Simulation summary

Task: estimate the DFT (r2SCAN) result for Ta4CoNi (Cmme).
Answer: E_f -0.21 eV atom⁻¹

Q: What does DFT-PBEsol give for PtCuGaZn (F-43m)?
A: The electronic DOS in a window of about ±0.2 eV centered on the Fermi energy is 0.278 states/eV per atom, the Fermi velocity averaged over the Fermi surface is 11.30 10⁵ m/s, the second-order elastic constant C11 is 163.6 GPa, the second-order elastic constant C12 is 168.4 GPa and the second-order elastic constant C44 is 71.97 GPa.